Calculated properties

Crystal & Case & Functional & Remark & Result \\
\hline
interstitial O near the interface of amorphous SiO2 on amorphous InGaZnO4 (model 2) & 1.1 Å into the amorphous SiO2 from interface 2, bonded to 1 In + 1 O at charge +1, bonded to 3 In at charge -2 & HISS & one site in one model; includes a wider rearrangement of the stack; the defect moves or rebonds away from this site; the same calculation in HSE06 missed its lab check & transition level above valence band of amorphous InGaZnO4 (0/-2) 2.12 eV \\
C_O with added H near the a-Al$_{2}$O$_{3}$/a-InGaZnO$_{4}$ interface & 1.2 Å into the amorphous InGaZnO4 from interface 1 & HISS & one site in one model; one charge is only metastable; the glass itself may hold the carrier; the passivant doesn't stay bonded at the defect; includes a wider rearrangement of the stack; an unsure charge correction; its depth differs with its charge; the same calculation in HSE06 missed its lab check & transition level above valence band of amorphous InGaZnO4 (+7/+6) 3.95 eV \\